GGA-PBE gives CoCu in C2/m a formation enthalpy of 0.12 eV/atom.
GGA-PBE gives LiAgCl2 in R-3m, No. 166 (remark: doubtful: it includes the strain energy of another functional's geometry) a formation enthalpy of -1.12 eV/atom.
BLYP+D3 predicts that Au2Rb2I3Cl3 in Fmm2, No. 42 has a formation enthalpy of -1.15 eV/atom.
SevenNet-l3i5 (machine-learned potential) gives RbNaPb2I6 in P4/mmm a formation enthalpy of -0.93 eV/atom.
GGA-PBE predicts that half-Heusler NiTiSi has a formation enthalpy of -0.77 eV/atom.
Measurements on MoC (P-6m2) find a formation enthalpy of -8.4 kJ/mol (simple hexagonal, 298 K). LDA predicts that gamma-MoC has a formation enthalpy of -0.19 eV/atom.
GGA-PBE predicts that TaSbO5 in Amm2, No. 38 (remark: doubtful: it includes the strain energy of another functional's geometry) has a formation enthalpy of -1.84 eV/atom.
LDA gives Ga3N2P in Imm2, No. 44 a formation enthalpy of -0.51 eV/atom.
LDA predicts that ZrTiCrN3 in P3m1, No. 156 (remark: doubtful: it includes the strain energy of another functional's geometry) has a formation enthalpy of -1.88 eV/atom.
MACE-MPA-0 (machine-learned potential) gives SnZrO4 in Pc, No. 7 a formation enthalpy of -2.63 eV/atom.
GGA-PBEsol gives SiP2O7 in P63/m, No. 176 (initial space group P63/m) a formation enthalpy of -2.44 eV/atom.
GGA-PBEsol predicts that NiPtIr6 in P-6m2, No. 187 has a formation enthalpy of 0.15 eV/atom.
GGA-PBE gives PbGe2SiSe5 in Cm a formation enthalpy of -0.20 eV/atom.
PBE+D3(BJ) gives AlLuO3 in Cm, No. 8 (remark: doubtful: it includes the strain energy of another functional's geometry) a formation enthalpy of -3.31 eV/atom.
GGA-PBEsol gives AuGa2 in P4/mmm a formation enthalpy of -0.13 eV/atom.
PET-MAD-S 1.6 (machine-learned potential) gives CdSiSb2 in P3m1, No. 156 a formation enthalpy of 0.13 eV/atom.
MS2 gives Hf2SrBaO6 in P4/mmm, No. 123 (remark: doubtful: it includes the strain energy of another functional's geometry) a formation enthalpy of -3.56 eV/atom.
PET-OMAD-S (machine-learned potential) predicts that ZrSi3C3Sn in P3m1, No. 156 has a formation enthalpy of 0.27 eV/atom.
Experiment gives InP (F-43m) a formation enthalpy of -88.7 kJ/mol (298 K). GGA-PBE gives InP a formation enthalpy of -0.24 eV/atom.
Experiment gives GaSb (cubic, F-43m) a formation enthalpy of -42 kJ/mol. PET-OMAD-S (machine-learned potential) gives GaSb in P4/nmm (remark: doubtful: it includes the strain energy of another functional's geometry) a formation enthalpy of 0.13 eV/atom.
GGA-PBEsol predicts that ZnCu2Ni in P4/mmm, No. 123 has a formation enthalpy of -0.14 eV/atom.
GGA-PBEsol gives AlSbO2Se2 in Cmmm a formation enthalpy of -1.00 eV/atom.
rVV10 gives ZnSnSeTe in R3m, No. 160 a formation enthalpy of -0.33 eV/atom.
GGA-PBEsol predicts that Al2Ga2N3Sb in P3m1, No. 156 (remark: doubtful: it includes the strain energy of another functional's geometry) has a formation enthalpy of -0.72 eV/atom.
r²SCAN gives Pb2Mg2Se3Te in P3m1, No. 156 a formation enthalpy of -0.86 eV/atom.
revPBE predicts that HfNbSi2 in Pmmn, No. 59 (remark: doubtful: it includes the strain energy of another functional's geometry) has a formation enthalpy of -0.40 eV/atom.
When RbBr (Fm-3m) is measured, the formation enthalpy is -389.2 kJ/mol (298 K). MACE-MPA-0 (machine-learned potential) predicts that RbBr in F-43m, No. 216 has a formation enthalpy of -1.77 eV/atom.
r²SCAN predicts that HfV3S4O4 in Cmmm (remark: doubtful: it includes the strain energy of another functional's geometry) has a formation enthalpy of -1.84 eV/atom.
LDA gives PbNaI3 in Pm-3m, No. 221 a formation enthalpy of -0.94 eV/atom.
GGA-PBE predicts that Sr2BN2Cl in R-3m, No. 166 has a formation enthalpy of -1.69 eV/atom.
GGA-PBE predicts that ZrMoN2 in P-6m2, No. 187 has a formation enthalpy of -0.86 eV/atom.
GGA-PBE gives NbMoCo6 in P4/mmm a formation enthalpy of -0.10 eV/atom.